Calculated properties

According to DFT (r2SCAN), BaCaMg$_2$Au$_4$ [R$\bar{3}$m] has a CIELAB lightness L* of 81, an a* of -1, a CIELAB b* of 2 and a CIELAB chroma of 2.
At the DFT (r2SCAN) level, MnNiRhPt [Pmmm] shows a rigidity modulus of 97.2 GPa, an elastic modulus (E) of 251 GPa, a negative ratio of transverse to axial strain of 0.29, a crystal density of 12.7 g cm⁻³, a B of 201 GPa and a universal anisotropy of 0.79.
At the r2SCAN+rVV10 level, Ba$_3$LaLuS$_6$ [R$\bar{3}$c] shows an absolute value of eQV_zz/h at the lanthanum nucleus of 88.7 MHz, a highest ν$_{NQR}$(La) of 19.0 MHz, a V$_{zz}$ at the Lu nucleus of -4.84 ×10²¹ V/m², a η of the EFG at Lu of 0.00, an absolute value of eQV_zz/h at the lutetium nucleus of 409 MHz and a highest ν$_{NQR}$(Lu) of 87.6 MHz.
At the DFT (r2SCAN) level, Ti$_3$Ni$_2$Pd [P4/mmm] shows a 3d-projected local density of states at the Fermi level per eV per titanium atom of 0.89, a 3d-projected local density of states at the Fermi level per eV per nickel atom of 0.54 and a 4d-projected local density of states at the Fermi level per eV per palladium atom of 0.27.
At the r2SCAN+rVV10 level, Sr2Ag4BiSb3 [P-4m2] shows an unscreened plasma frequency of 4.34 eV, an RMS Fermi velocity of 9.07 ×10⁵ m/s, a product of electrical resistivity ρ and carrier mean free path λ of 24.6 ×10⁻¹⁶ Ω m², a minimum plasma frequency of 1.31 eV, a maximum plasma frequency of 5.24 eV and a ρλ product along the best axis of 17.2 ×10⁻¹⁶ Ω m².
At the DFT (r2SCAN) level, Mn$_3$Ge [Pmmn] shows an average volume per atom of 13.6 Å^3/atom.
According to DFT (r2SCAN), Pt5AgAs [P4/mmm] has a V$_{zz}$ at the Ag nucleus of 1.06 ×10²¹ V/m², a η of the EFG at Ag of 0.00, a V$_{zz}$ at the As nucleus of 1.74 ×10²¹ V/m², a η of the EFG at As of 0.00, an absolute value of eQV_zz/h at the arsenic nucleus of 13.1 MHz and a highest ν$_{NQR}$(As) of 6.55 MHz.
According to DFT (r2SCAN), Pd2As [P-62m] has a reflectance at 450 nm of 48 %, a reflectance at 550 nm of 56 %, a reflectance at 633 nm of 60 % and a reflectance at 650 nm of 61 %.